First-principles data

InScN2 (R3m) by PBEsol → static dielectric constant κ 12.6